Computed values

Compound  Space group  System  Theory  Remark  Result
Fe2Pt3Co2  C2/m  -  MACE-MPA-0 (machine-learned potential)  -  bulk modulus K 214 GPa
CdMn2Rh3  P4/mmm, #123  -  PBEsol+DMFT  -  calculated Eg 0.00 eV
Li7NbO6  R3, #146  -  GGA-PBEsol  -  enthalpy of formation -2.20 eV atom⁻¹
Sn4SO7  R3, #146  -  HSE06 hybrid DFT  -  calculated Eg 1.40 eV
Co2PtAl4  R-3m  -  optPBE-vdW  -  volume 13.9 Å3/atom
Pb2HfSnO6  P4/mmm, #123  -  GGA-PBEsol  doubtful  harmonic mean of the directional hole effective masses 1.622 mₑ
RbCl2  I4/mmm  -  HISS  -  volume 38.8 Å3/atom
PbCd4Se5  Imm2, #44  uniaxial strain ε = -3% along [001]  GGA-PBEsol  -  CBM effective mass 0.57 mₑ
C6H5ClN2  P-1, #2  -  DSH  -  calculated lowest direct band-gap energy E_dir 5.348 eV
Ir5NiSi6  C2/m  -  GGA-PBEsol  -  mean first-shell distance at the Ir site 2.836 angstrom
C2N4O4Se3  C2/c, #15  constrained to the C2N4O4S3 lattice  r2SCAN+D3(BJ)  -  CBM effective mass 1.90 mₑ
wolframite-type InNbO4  -  -  r2SCAN meta-GGA  doubtful  harmonic mean of the directional hole effective masses 1.973 mₑ